Simulation summary

* TbRhGe [Pnma]: r2SCAN mean Bader basin volume V_Bader of Tb 16.6 Å3, mean Bader basin volume V_Bader of Rh 20.9 Å3, mean Bader basin volume V_Bader of Ge 18.8 Å3
* Al1 C1 Cr1 Ti1 [P6_3mc]: r2SCAN logarithmic derivative of the magnetic moment with respect to volume 3.90, hydrostatic bulk modulus 135 GPa